Computed values

Crystal	Symmetry	Functional	Remark	E_form [eV/atom]
cubic UNi₂In	Fm3̄m, cubic	DFT-LDA	-	-0.05
rhombohedral Co₃Ni	R3̄m, rhombohedral	GGA-PBEsol	-	0.01
AgCuPS4	I-4	DFT-LDA	doubtful: it includes the strain energy of another functional's geometry	-0.23
rhombohedral YGe₃O₆H₃	R3m, rhombohedral	r²SCAN	-	-1.51
monoclinic Al₂B₂PAs₃	Cm, monoclinic	PET-OMat-S (machine-learned potential)	-	-0.09
monoclinic Tl₃CdBi	P2₁/m, monoclinic	GGA-PBEsol	-	0.02
trigonal SnPt₂SSe₅	P3m1, trigonal	rev-vdW-DF2	-	-0.39
cubic TeSe	Fm3̄m, cubic	r2SCAN-L	-	0.15
tetragonal MgCu₂F₁₂	P4̄m2, tetragonal	rev-vdW-DF2	-	-1.32
tetragonal IrAgNi₂Al₄	I4mm, tetragonal	HSE	-	-0.59
tetragonal MnAgGa₂Te₄	I4̄2m, tetragonal	r²SCAN	-	-0.33
cubic Sc₂Ni₆B	Fm3̄m, cubic	DFT-LDA	doubtful: it includes the strain energy of another functional's geometry	-0.55
rhombohedral Nb₃Ru₄Zn	R3̄m, rhombohedral	N12	-	-0.31
rhombohedral In₄Al₃P₆Sb	R3m, rhombohedral	r2SCAN+rVV10	-	-0.41
orthorhombic Sr₂SnSb₂	Cmc2₁, orthorhombic	DFT-LDA	doubtful: it includes the strain energy of another functional's geometry	-0.78
orthorhombic Pd₄NiAgSn₂	Pmmm, orthorhombic	r²SCAN	-	-0.30